Calculated properties

one H2S molecule on free-standing monolayer h-BN with a six-atom hole (one ring) whose 6 rim atoms each carry one H | HSE06-D3(BJ) on r2SCAN+rVV10 geometries (remark: r2SCAN+rVV10 missed its lab check on the few such cases measured; partly strain, at r2SCAN+rVV10's lattice constant) | ΔE_TS for permeation (vs. free gas): 2.16 eV | energy difference between the permeation transition state and the physisorbed state: 2.37 eV
one HF molecule on free-standing graphene with a divacancy whose 4 rim atoms are replaced by O | r2SCAN+rVV10 (remark: r2SCAN+rVV10 missed its lab check on the few such cases measured) | ΔE_TS for permeation (vs. free gas): 3.04 eV | E_ads (physisorption, negative = bound): -0.360 eV | energy difference between the permeation transition state and the physisorbed state: 3.40 eV